DFT results

Calculations on rhombohedral YZnGaO4 in R3m (-1.6% equibiaxial strain in (10-10)) with PBE yield a mean atomic volume of 12.6 Å^3/atom.
Calculations on C14 Nb2Co3Si with PBE yield a formation energy of -0.46 eV per atom.
Calculations on tetragonal NbP in I4_1md (+1% equibiaxial strain in (001)) with r2SCAN yield a mean atomic volume of 16.1 Å^3/atom.
With HSEsol, we obtain for monoclinic ScAlGaN3 in C2/c a calculated lowest direct band-gap energy E_dir of 3.486 eV.
Calculations on cubic Cs2PdAgF6 in Fm-3m with PBEsol (remark: without LO-TO splitting) yield a highest phonon wavenumber at q = 0 (without LO–TO splitting) of 421 cm⁻¹.
Calculations on hexagonal Ge3Si3N8 in P-6 (-1.2% equibiaxial strain in (0001)) with PBEsol yield an out-of-plane strain ε⊥ for the (0001) orientation of 0.548 %.
Calculations on a sheet of Zn3Pb2SiCl18 with HSE06@PBE yield a calculated energy band gap of 2.76 eV.
Calculations on Au2ZnSiSe4 in I-4 with r2SCAN yield a calculated energy band gap of 0.27 eV.
With PBE, we obtain for tetragonal CsV2P2 in I4/mmm (constrained to the CsMn2P2 lattice) an avg. NN distance rNN of 2.597 Å and an avg. NN distance at the V site (4 neighbors) of 2.356 Å.
Calculations on SrHF in F-43m (-0.75% biaxial strain in the (001) plane) with AM05 yield a strain-induced change in total energy of 0.661 meV per atom and a mean in-plane stress σ∥ (positive = tensile) of -0.809 GPa.
With PBE+D3(BJ), we obtain for In2SeS in P-6m2 (P-6m2 order with 33% unlike pairs) an a of 3.957 Å, a lattice constant c of 16.48 Å, a crystallographic density Dx of 5.064 g cm⁻³ and an avg. NN distance rNN of 2.597 Å.
With SevenNet-l3i5 (machine-learned potential), we obtain for tetragonal Pb3ZrTi2O9 in P4/mmm a lowest zone-centre optic mode frequency (negative when imaginary) of -238.8 cm⁻¹.
Calculations on tetragonal SnTi3O8 in P-4 with r2SCAN (remark: doubtful) yield a hole eff. mass (directional harmonic avg.) of 2.946 m_e.
With r2SCAN, we obtain for cubic double perovskite Ba2YNbO6 (+0.75% equibiaxial strain in (001)) (remark: doubtful) a hole eff. mass (directional harmonic avg.) of 1.463 m_e.
Calculations on LiHfZr2 in Pmm2 (-1.5% uniaxial strain along [001]) with PBEsol yield a D(E) averaged from about 0.2 eV below to about 0.2 eV above EF of 1.249 states/eV per atom, an average Fermi velocity of 2.383 10⁵ m/s, a strain-induced change in total energy of 0.885 meV per atom and a uniaxial tensile stress (negative in compression) of -0.791 GPa.
With PBEsol, we obtain for orthorhombic TiHf2Si6 in C222 (constrained to the TiTa2Si6 lattice) an avg. NN distance rNN of 2.541 Å and an avg. NN distance at the Hf site (10 neighbors) of 2.686 Å.
Calculations on monoclinic Sc4SeTe5 in Cm with PBE+D3(BJ) yield a crystallographic density Dx of 5.579 g cm⁻³, an avg. NN distance rNN of 2.755 Å, an a of 14.40 Å, a b lattice parameter of 3.859 Å, a lattice constant c of 9.639 Å and a ∠(a, c) of the conventional cell of 94.63 deg.
With vdW-DF-cx, we obtain for rhombohedral PbSc2B2Se7 in R32 an effective mass of electrons of 2.29 m_e.
With RPBE, we obtain for zinc-blende GaN in F-43m a calculated energy band gap of 1.82 eV. As measured, it has a band gap of 3.23 eV (zincblende, 298 K).
With PBEsol, we obtain for tetragonal SrRuO3 in I4/mcm (at 5 GPa) a total density of states (TDOS) at EF of 0.464 states/eV per atom, a spin polarization P close to the Fermi level of -10.24 %, a maximum site-projected spin moment of 1.064 μB and a relative enthalpy ΔH vs. the Cmcm polymorph of -30.54 meV per atom. Experiment gives SrRuO3 (perovskite, Pnma) at ambient pressure an ordered moment of 1.4 μB (for Ru, neutron diffraction).
Calculations on orthorhombic Pb2BiNbO6 in Amm2 (constrained to the Ba2BiNbO6 lattice) with r²SCAN+rVV10 yield an effective mass of electrons of 0.55 m_e.
With r2SCAN, we obtain for tetragonal Pb2SSe in P4/nmm (under biaxial strain of +1.5% in the (001) plane, other dimensions fixed) an avg. NN distance rNN of 3.002 Å, a shortest S–X distance (X in the first shell) of 2.959 Å and a longest S bond length in the first coordination shell of 3.085 Å.
Calculations on monoclinic Cd2Mn3O8 in C2/m with PBEsol yield a formation energy of -1.61 eV per atom.
Calculations on a sheet of MoSSe with GFN1-xTB (tight binding) yield an effective mass of electrons of 0.56 m_e.